r2SCAN run on Rb4Ti2NH2OF15 (space group P1, triclinic) finished: D_calc = 3.32 g cm⁻³, energy of cohesion = 4.37 eV atom⁻¹